Calculated properties

Q: What does transition-state theory on rev-vdW-DF2//r2SCAN+rVV10 (no better than guessing on published processes) give for the initial uptake of tetrakis(dimethylamido)zirconium with no inhibitor on clean Cu(111) vs. hydroxylated m-ZrO2(-111) with 4.5 bridging OH/nm² (precursor at 10 Pa) (remark: this method missed its lab check on sticking probabilities; first steps on ideal surfaces, not a film's selectivity; this approach missed its lab check on selectivity; uptake on Cu(111) may be too high; uptake on ZrO2 may be too high)?
A: The log10 of the Cu(111)/ZrO2 uptake rate ratio at 150 °C is -0.1, the log10 of the Cu(111)/ZrO2 uptake rate ratio at 250 °C is -1.1 and the log10 of the Cu(111)/ZrO2 uptake rate ratio at 350 °C is -2.2.